monoclinic HfO2, cobalt interstitial (Co_{i}), net magnetization 0 μB (q = -1), 1 μB (q = -2) | r²SCAN (remark: a lower electronic state was found; one charge is never the lowest (negative U); one vibration describes it poorly; one charge would lose its carrier to a band; the host also self-traps holes; such values missed their lab check) | emission linewidth at 0 K for hole capture by the -2 charge state: 0.40 eV